Calculated properties

compound; symmetry; case; method; result
K2CdSnBr6; R3, no. 146; -; DFT (PBEsol); bulk modulus K 24 GPa
PbSi5C3Ge3; P3m1, no. 156; -; rSCAN; formation energy 0.27 eV/atom
NbZr2SiC4; P3m1, no. 156; -; DFT (PBEsol); V/N 14.1 Å³/atom
HfZrMoTiO8; P222; -0.8% uniaxial strain along [010]; DFT (PBEsol); net spin moment 0.17 μB/atom